Simulation summary

amorphous SiO2 with 4.1 OH/nm², MoOF4 adsorbed, 1.45 nm² cell
functional: r2SCAN+rVV10
remark: one patch of a glass that a learned potential made; the slab has a lower form
shortest distance from the molecule's Mo to the surface's O: 2.35 Å
shortest distance from the molecule's F to the surface's H: 1.87 Å
elongation of the molecule's most stretched Mo-F bond on adsorption: 3 %
net Bader charge of the adsorbed molecule: -0.07 e

amorphous TiO2 with 4.1 OH/nm², MoOF4 adsorbed, 1.46 nm² cell
functional: r2SCAN+rVV10
remark: one patch of a glass that a learned potential made
shortest distance from the molecule's Mo to the surface's O: 2.01 Å
shortest distance from the molecule's F to the surface's Ti: 2.07 Å
elongation of the molecule's most stretched Mo-F bond on adsorption: 12 %
net Bader charge of the adsorbed molecule: -0.19 e